{"compound": "Ga₂In₃P₃Sb₂", "space_group": "#8", "system": "(010) facet, film thickness 8.4 Å", "method": "r2SCAN", "electron affinity (EA) [eV]": 3.87}
{"compound": "praseodymium aluminate (PrAlO₃)", "space_group": "#167", "system": "(112̄0) facet, film thickness 5.3 Å", "method": "r2SCAN", "electron affinity (EA) [eV]": 3.31}